Simulation summary

LDA predicts that intermetallic Ni2CuAgSn2 [#38] has an average DOS within approximately ±0.4 eV of the Fermi level of 0.526 states/eV per atom.
PBEsol predicts that a Mo atom occupying a Si lattice site (MoSi) in Ti3C2Si MAX phase (site fraction 1/8) has an average DOS within approximately ±0.4 eV of the Fermi level of 0.349 states/eV per atom.
r2SCAN+D3(BJ)-ATM predicts that LaCu2Bi2S2O4 [#139] has an average DOS within approximately ±0.4 eV of the Fermi level of 0.357 states/eV per atom.
OFR2 gives intermetallic Ta2Mo [#139] an average DOS within approximately ±0.4 eV of the Fermi level of 0.951 states/eV per atom.